amorphous In-Ga oxide (In:Ga = 1:2), O atom (bonded to 1 In and 3 Ga; to 1 In and 2 Ga without the defect; 2.74 Å from the defect) at an O vacancy (charge +2; the missing O was bonded to 3 Ga; nearest metals Ga at 1.9 Å, Ga at 2.2 Å, Ga at 2.6 Å, In at 2.8 Å and Ga at 3.1 Å); r2SCAN meta-GGA (remark: not checked against measurements; a learned potential made the glass; includes a lasting rearrangement of the glass; without the cell's charged background, about 0.2 eV higher per unit of positive charge; with the core hole its sign may differ); ΔE_B(O 1s, initial state) with respect to the pristine-film O average 0.17 eV; ΔE_B(O 1s, initial state) with respect to the same site in the defect-free cell 0.22 eV
amorphous oxide with a metal composition of In:Ga:Zn = 3:2:1, O atom (bonded to 3 In and 1 Zn; 3.57 Å from the defect) at an O vacancy with one H 2.9 Å away (charge -1; as H on metal; the missing O was bonded to 1 In, 1 Ga and 2 Zn; the metals nearest to the vacant site are Ga at 1.7 Å, In at 1.9 Å, Zn at 2.2 Å, Zn at 2.3 Å and In at 3.6 Å); r2SCAN meta-GGA (remark: not checked against measurements; a learned potential made the glass; it may ionize in a larger cell; metals trap two of the electrons, and in HSE06 such forms are almost never as stable as charge +1; without the cell's charged background, about 0.2 eV higher per unit of positive charge; with the core hole its sign may differ); ΔE_B(O 1s, initial state) with respect to the pristine-film O average 0.07 eV; ΔE_B(O 1s, initial state) with respect to the same site in the defect-free cell 0.04 eV